ordered Ge0.75Si0.25 in Pmc2_1, no. 26, neutral silicon vacancy, Ge-rich environment, 32 atoms per supercell
functional: r²SCAN
energy of formation: 2.9 eV

La2Rh3AuGa4 in P-4m2, no. 115, neutral hydrogen in an interstitial position, 30-atom cell, chemical potentials of the pure elements
functional: HSE
remark: doubtful: it includes the strain energy of another functional's geometry
energy of formation: -0.2 eV

Sn5Se4 in P2_1/c, no. 14, neutral selenium self-interstitial, Sn-rich environment, 36 atoms per supercell
functional: rVV10
remark: doubtful: it includes the strain energy of another functional's geometry
energy of formation: 1.9 eV

Mg2Pt9Ga in P4/mmm, no. 123, neutral gallium on the magnesium site, 24-atom cell, chemical potentials of the pure elements
functional: r2SCAN-L
remark: doubtful: it includes the strain energy of another functional's geometry
energy of formation: 0.6 eV

Hf3Ti2In3 in P6_3/mcm, no. 193, neutral neon in an interstitial position, 32-atom cell, chemical potentials of the pure elements
functional: GGA-PBEsol
energy of formation: 4.0 eV

ordered Cd0.5Hg0.5Te in P2_1/c, no. 14, neutral cadmium vacancy, 32-atom cell, chemical potentials of the pure elements
functional: MACE-MPA-0 (machine-learned potential)
remark: doubtful: it includes the strain energy of another functional's geometry
energy of formation: 1.9 eV

WPt9In2 in P4/mmm, no. 123, neutral indium vacancy, 24-atom cell, chemical potentials of the pure elements
functional: GGA-PBEsol
energy of formation: 2.6 eV

Cs2NaVI6 in P-3m1, no. 164, neutral argon in an interstitial position, 30-atom cell, chemical potentials of the pure elements
functional: MS-PBEl
remark: doubtful: it includes the strain energy of another functional's geometry
energy of formation: 0.4 eV